{"formula": "freestanding (100)-oriented Hf₀.₅Zr₀.₅O₂ thin film 6 cation layers thick, cut from the ferroelectric orthorhombic Pca2_1 phase", "case": "polar axis c, Hf and Zr in alternate planes, 1×2 cell, bare, doped with 1 Ti for Hf per 51 Å² cell, dopants in the outermost cation layer at the face with the lower vacuum level before doping", "xc": "r²SCAN+rVV10", "remark": "not checked against measurements", "dopant solution energy (rutile TiO₂ consumed, monoclinic HfO₂ formed) [eV per Ti]": -0.641, "vacuum-level offset relative to its undoped value (high-E_vac face minus low-E_vac face, labelled prior to doping) [eV]": -0.84}
{"formula": "freestanding (1̄11)-oriented monoclinic ZrO₂ (P21/c) thin film with a thickness of 6 cation layers", "case": "bare, doped with 1 Ti for Zr per 44 Å² cell, dopants in the middle layers", "xc": "one-shot HSE06 on r²SCAN+rVV10 orbitals and geometries", "remark": "not checked against measurements", "dopant solution energy (rutile TiO₂ consumed, monoclinic ZrO₂ formed) [eV per Ti]": 0.450}
{"formula": "freestanding (001)-oriented monoclinic HfO₂ (P21/c) thin film with a thickness of 6 cation layers", "case": "2×1 cell, bare, doped with 1 Ti for Hf per 53 Å² cell, dopants in the middle layers", "xc": "r²SCAN on r²SCAN+rVV10 geometries", "remark": "not checked against measurements", "dopant solution energy (rutile TiO₂ consumed, monoclinic HfO₂ formed) [eV per Ti]": 0.275, "absolute change in vacuum-level offset upon doping [eV]": 0.01}